Computed values

With OFR2, we obtain for Ca2ZnSn [P4/mmm] a mean atomic volume of 25.6 Å³ per atom. Calculations on Bi$_{2}$Te$_{2}$SeS [P$\bar{1}$, No. 2] with GGA-PBEsol yield a mean atomic volume of 30.0 Å³ per atom.